Computed values

Ta at the fcc Cu Σ27(115)[1$\bar{1}$0] symmetric tilt grain boundary, most energetically favourable site, 1 impurity atom per 1.00 nm² | r2SCAN | shortest Ta-Cu distance from the solute 2.56 Å | Bader charge of the Ta solute 1.20 e | Voronoi volume of the Ta solute 13.3 Å³